DFT results

Calculations on MgCu2SnS4 (P-42m) with HSE06 (remark: doubtful) yield a mean electron effective mass of 0.29 m_e. With HSE06, we obtain for ZnP₂ (R3m) (ε_biax = +0.5% in the (112̄0) plane) a density of states within about 0.2 eV of the Fermi level of 0.270 states/eV per atom and a mean Fermi velocity of 11.13 10⁵ m/s. With GGA-PBEsol, we obtain for MnPt₃Ni₄ (P4/mmm) (ε_biax = +0.5% in the (001) plane) (remark: not the ground state) a strain normal to the (001) plane of -0.796 %. Calculations on TiAl₅TaFe₂ (Cm) with optPBE-vdW (remark: doubtful: it includes the strain energy of another functional's geometry) yield a formation energy of -0.2 eV/atom. Calculations on Pt6Cu8SnPb (P-1) (-0.5% biaxial strain in the (001) plane) with PET-OMat-S (machine-learned potential) yield an energy relative to the unstrained cell of 0.474 meV/atom and a mean in-plane stress, positive in tension of -1.040 GPa. With PET-OMat-S (machine-learned potential), we obtain for CoGaAl₂ (Cmcm) (ε_biax = -2% in the (010) plane) an energy relative to the unstrained cell of 6.124 meV/atom and a mean in-plane stress, positive in tension of -3.547 GPa. With HSE06+D3(BJ), we obtain for Hf₂Zr₂S₅Se₃ (Pm) a calculated band gap of 1.2 eV. Calculations on Mg₇Pb (P6̄m2) with SCAN yield a volume of 23 Å³/atom. With r²SCAN, we obtain for In₇P₃As₃Sb (Imm2) a longest distance from As to its first shell of neighbours of 2.643 Å. Calculations on Cr₂Te₂ClI (Pmm2) with TM yield a density of states within about 0.2 eV of the Fermi level of 0.189 states/eV per atom, a spin polarisation near the Fermi level of 71.34 % and a largest spin moment on one atom of 3.129 μB. With optB86b-vdW, we obtain for MgGeAs₂ (I4̄2d) (remark: doubtful: it includes the strain energy of another functional's geometry) a formation energy of -0.3 eV/atom. Calculations on pyrite-type GeN2 (Pa-3) (-1% uniaxial strain along [111]) with HSE06 yield a calculated smallest direct gap of 4.680 eV, a median energy of the optical transitions of 10.44 eV, an energy relative to the unstrained cell of 1.831 meV/atom and a uniaxial stress, positive in tension of -6.560 GPa.